Simulation summary

When C<sub>20</sub>H<sub>18</sub>N<sub>4</sub>O<sub>12</sub>S<sub>2</sub> in P-1 is calculated with r2SCAN+rVV10, the effective mass of holes at 3° to the a-axis is 4.5 m_0 and the effective mass of holes at 4° to the ac-plane normal is 6.5 m_0.
When α-Na<sub>2</sub>CuP<sub>2</sub>O<sub>7</sub> is calculated with r²SCAN, the hole effective mass along [100] is 20 m_0.
When KBPO<sub>4</sub>F in Cc is calculated with r²SCAN, the hole effective mass along b is 20 m_0 and the effective mass of holes at 9° to the a-axis is 39 m_0.
We ran r2SCAN+rVV10 on CsK<sub>2</sub>Cd<sub>2</sub>Cl<sub>7</sub> in I4/mmm and found that its effective mass of holes in the a–b plane is 1.6 m_0 and its m<sub>h</sub>* (∥ c) is 11 m_0.
When Cs<sub>2</sub>FeAlSe<sub>4</sub> in C2 is calculated with r2SCAN+rVV10, the hole effective mass along a direction 6° from [10−1] is 2.5 m_0, the hole effective mass along a direction 9° from [101] is 4.9 m_0 and the hole effective mass along b is 10 m_0.
We ran r2SCAN+U on Ag<sub>3</sub>Cr(PO<sub>4</sub>)<sub>2</sub> in C2/m and found that its hole effective mass along a direction 4° from [10−1] is 3.2 m_0, its hole effective mass along b is 7.0 m_0 and its hole effective mass along a direction 4° from [101] is 7.5 m_0.
We ran r2SCAN+rVV10 on CsRbThCl6 in P-31c and found that its effective mass of holes in the a–b plane is 14 m_0 and its m<sub>h</sub>* (∥ c) is 4.6 m_0.
When LiFe(SO<sub>4</sub>)<sub>2</sub> in P2<sub>1</sub> is calculated with r2SCAN+U, the hole effective mass along b is 3.1 m_0, the effective mass of holes at 2° to the a-axis is 3.2 m_0 and the effective mass of holes at 2° to the ab-plane normal is 9.1 m_0.